LAK predicts that the cesium rubidium tin bromide CsRbSn<sub>2</sub>Br<sub>6</sub> in P4/mmm, No. 123 (remark: doubtful: it includes the strain energy of another functional's geometry) has a formation energy of -1.4 eV per atom.
PBE+D3 gives Bi<sub>4</sub>PO<sub>4</sub>Br in C2/m, No. 12 a shear modulus (Hill average) of 32.64 GPa and a Young's modulus (Hill average) of 80.69 GPa.